First-principles data

Sn2Cu (Pnnm) by AM05 → volume per atom 21.7 A^3/atom
ordered Sc3Si0.5Ge0.5C (Fm-3m), +1.6% biaxial strain in the (001) plane by DFT-PBEsol → volume per atom 17.4 A^3/atom